Calculated properties

PBEsol run on D022 vanadium trialuminide, (100) surface, 7.5-Å-thick slab finished: E_vac − E_F = 4.52 eV
AM05 run on Co₃CuAl₄ (P2/m), (110) surface, 11.5-Å-thick slab finished: E_vac − E_F = 4.37 eV
PBEsol run on RuNi₃Al₄ (P4/mmm), (110) surface, 8.3-Å-thick slab finished: specific surface energy = 1.94 J/m^2
HSE06 run on MgSc2N (P63/mmc), (10-10) surface, 13.9 Å film finished: computed bandgap = 0.00 eV
r2SCAN+D3(BJ) run on Hg4SeS3 (Pm) finished: crystal density = 7.973 g/cc, nearest-neighbor distance averaged over all atoms = 2.393 Å, lattice constant a = 4.321 Å, cell parameter along the b axis = 6.460 Å, cell parameter along the c axis = 7.294 Å, ∠(a, c) of the conventional cell = 90.02 degrees
HSE06 run on AlGeO3 (P-31m), (10-10) surface, 8.4 Å film finished: computed direct band gap = 4.590 eV
r2SCAN run on KCN (Pmmn), O substituting for N, 1 in 8 finished: net spin magnetization integrated over the cell = 1 μB, maximum spin magnetic moment on a single atom = 0.191 μB
SOGGA run on RhCoP (P4/nmm) finished: D(E) averaged from about 0.4 eV below to about 0.4 eV above E_F = 0.870 states/eV per atom
PBEsol run on YInSe₃ (R3c), (112̄0) surface, 14.1-Å-thick slab finished: specific surface energy = 0.52 J/m^2
PBEsol run on MgHfSb (P4/nmm) finished: D(E) averaged from about 0.2 eV below to about 0.2 eV above E_F = 0.276 states/eV per atom, isotropic shear modulus μ (Hill approximation) = 41.07 GPa, isotropic Young's modulus in the Voigt–Reuss–Hill (VRH) scheme = 104.9 GPa, c11 = 120.6 GPa, c12 = 65.34 GPa, c13 = 44.13 GPa
PBEsol run on ZrTi₃Pd₁₂ (P4/mmm), neutral palladium-site vacancy (VPd) (site 2 of 5), cell size N_atoms = 32 finished: D(E) averaged from about 0.4 eV below to about 0.4 eV above E_F = 0.835 states/eV per atom
r2SCAN+D3(BJ) run on HfP₂O₆F₂ (P3̄m1), two-dimensional (2D) nanosheet, 3L finished: cleaving energy = 0.28 J/m^2